Computed values

formula	space group	case	measured	theory	remark	result
BiCuNF	P3m1, no. 156	-	-	BLYP	-	effective mass of electrons 0.73 mₑ
copper(I) aluminate	P3m1, no. 156	-	-	MACE-MPA-0 (machine-learned potential)	-	single-crystal elastic constant C44 24.47 GPa; ν_VRH 0.327; polycrystalline longitudinal sound velocity 5.635 km/s; S-wave velocity of the polycrystalline material 2.857 km/s; elastic-constant Debye temperature TD 420.2 K
Si3CO8	C2	+1.5% biaxial strain in the (001) plane	-	PBE0@PBE	-	calculated energy band gap 8.56 eV
SnAs2Se4	I-4m2, no. 119	-	-	r2SCAN	-	V/N 24.4 A^3/atom
tin(II) selenide	-	atomically thin sheet, at the lattice parameters of GeSe	-	HSE03	-	ionization potential (IP) 4.30 eV
ordered LaAg2Mg0.5Cd0.5	P4/mmm, no. 123	-	-	optB88-vdW	-	V/N 23.4 A^3/atom
ordered Sn0.5Ge1.5SiN4	Pm, no. 6	-0.5% [100] uniaxial strain	-	PBEsol	-	calculated energy band gap 2.15 eV
ordered W0.5Mo0.5S1.5Se0.5	P3m1, no. 156	(0001) biaxial strain, ε = +2%	-	r2SCAN+D3(BJ)-ATM	without LO-TO splitting	highest optical phonon frequency at Γ 440 cm^-1
ordered MoSSe0.5Te0.5	P3m1, no. 156	(0001) biaxial strain, ε = -2.4%	-	LDA	-	calculated energy band gap 0.33 eV
cobalt dichloride	-	atomically thin sheet, -0.75% uniaxial strain along the shortest lattice vector	-	r2SCAN	without LO-TO splitting	highest optical phonon frequency at Γ 267 cm^-1
strontium titanium manganese oxide (Sr2TiMnO6)	Fm-3m, no. 225	-	-	PBEsol	not the ground state; doubtful	effective mass of electrons 0.53 mₑ
Mg2ScTa intermetallic	Pmm2, no. 25	+2.4% biaxial (001) strain at constant perpendicular cell length	-	PET-OMat-S (machine-learned potential)	-	E_strained − E_unstrained 11.30 meV per atom; average in-plane stress (tensile positive) 3.395 GPa
titanium niobium vanadium nitride (Ti3Nb2VN6)	Amm2, no. 38	(001) biaxial strain, ε = -1.5%	-	r2SCAN	-	V/N 9.5 A^3/atom
hexagonal titanium diboride	-	-	bulk modulus 237 GPa	LDA	-	compression modulus 280 GPa
carbon	P43212, no. 96	-	C (diamond, Fd-3m): transverse speed of sound 12.3 km/s, Debye temperature 2230 K	Tersoff (force field)	-	S-wave velocity of the polycrystalline material 8.255 km/s; elastic-constant Debye temperature TD 1501 K
double perovskite MoZnBa2O6	-	at 4 gigapascals	-	PBEsol	-	calculated minimum direct band gap 2.452 eV
Sr2Cu3O4Br2	I4/mmm	-0.5% uniaxial strain along [001]	-	PBEsol	-	magnetization M 0.08 μB/atom
RbNiCl3	P63/mmc	-2.25% biaxial strain in the (0001) plane	-	PBE	-	magnetization M 0.40 μB/atom
yttrium monotelluride	P-6m2, no. 187	-	-	revPBE	-	E_f -1.29 eV per atom
ordered Cd0.5Zn0.5S	P3m1, no. 156	(10-10) biaxial strain, ε = -1.2%	-	revPBE	-	V/N 23.7 A^3/atom
ordered Sn0.1Si0.4Ge0.5	Cm, no. 8	-	-	PBE	doubtful	effective mass of electrons 0.18 mₑ
gallium aluminum arsenide (Ga5AlAs6)	Cm, no. 8	(001) biaxial strain, ε = -1%	-	r2SCAN	-	V/N 22.5 A^3/atom
InBiO2Te	I4mm, no. 107	-	-	SevenNet-l3i5 (machine-learned potential)	-	V/N 19.5 A^3/atom
α-trisilicon tetranitride	-	+1.5% biaxial (0001) strain at constant perpendicular cell length	-	PBEsol	-	E_strained − E_unstrained 7.716 meV per atom; average in-plane stress (tensile positive) 7.859 GPa